Simulation summary

Compound, Space group, System, Method, Remark, Work function [eV]
intermetallic Pt5NiCu4, #123, "(110) facet, d_slab = 7.7 Å", r²SCAN, doubtful, 5.21